Calculated properties

formula, space group, theory, remark, formation energy per atom [eV/atom]
ScZr4Cu, P4/mmm, MS0, -, -0.06
Ag4SiGeS6, Cm, BLYP, doubtful: it includes the strain energy of another functional's geometry, -0.26
Ba2Mg3CdSb4, C222, SCAN, doubtful: it includes the strain energy of another functional's geometry, -0.78
Cu6ZnGa, P-6m2, r2SCAN+SOC, -, -0.09
SrZnSi3, I4mm, rev-vdW-DF2, -, -0.19
Mg3Sc3Pt2, P-62m, r2SCAN+rVV10, -, -0.72
Sc4As3Se, Cmmm, DFT-r2SCAN, -, -1.72
SnWS4, Cm, r2SCAN+rVV10, -, -0.44